Simulation summary

WVSi4 (#12) was studied in PET-OMAD-S (machine-learned potential), where its bulk elastic modulus equals 195 GPa.